First-principles data

According to r2SCAN meta-GGA, Zr₂Rh₂Au in P4/mbm, No. 127 has a mean ε2 over 800–2500 nm (interband only, no Drude term) of 44.
According to r2SCAN meta-GGA, Ba₆PtAu₅ in Cmmm, No. 65 has a mean ε2 over 800–2500 nm (interband only, no Drude term) of 4.2.
At the r2SCAN meta-GGA level, Y2Ir2Ge in C2/c shows a mean ε2 over 800–2500 nm (interband only, no Drude term) of 34.
According to r2SCAN meta-GGA, Pd3Cu2In2 in C2/m has a mean ε2 over 800–2500 nm (interband only, no Drude term) of 15.
At the r2SCAN meta-GGA level, Zr₄ReZn₃ in P4/mmm, No. 123 shows a mean ε2 over 800–2500 nm (interband only, no Drude term) of 28.
According to r2SCAN meta-GGA, HfPd₅In₂ in I4/mmm, No. 139 has a mean ε2 over 800–2500 nm (interband only, no Drude term) of 25.
At the r2SCAN+rVV10 level, La4BiTeS2 in Imma shows a mean ε2 over 800–2500 nm (interband only, no Drude term) of 12.
At the r2SCAN meta-GGA level, ScNi3Ge2 in P6/mmm shows a mean ε2 over 800–2500 nm (interband only, no Drude term) of 27.
At the r2SCAN meta-GGA level, TiRuRhZn in P4mm, No. 99 shows a mean ε2 over 800–2500 nm (interband only, no Drude term) of 25.
According to r2SCAN meta-GGA, Ca₃Cu₂Sn₃ in Cmcm, No. 63 has a mean ε2 over 800–2500 nm (interband only, no Drude term) of 17.
According to r2SCAN+rVV10, Y₅Bi₄Se in I4/m, No. 87 has a mean ε2 over 800–2500 nm (interband only, no Drude term) of 4.1.
At the r2SCAN meta-GGA level, MgAu₁₂Al₆ in R3̄, No. 148 shows a mean ε2 over 800–2500 nm (interband only, no Drude term) of 63.
According to r2SCAN meta-GGA, Rh₃Zn₂Ge in P3̄m1, No. 164 has a mean ε2 over 800–2500 nm (interband only, no Drude term) of 23.
According to r2SCAN meta-GGA, Pd7CuAs2 in I4/mmm has a mean ε2 over 800–2500 nm (interband only, no Drude term) of 34.
According to r2SCAN meta-GGA, Ba₅In₅Si in P6̄m2, No. 187 has a mean ε2 over 800–2500 nm (interband only, no Drude term) of 24.
At the r2SCAN meta-GGA level, PtCuZnAl in F-43m shows a mean ε2 over 800–2500 nm (interband only, no Drude term) of 16.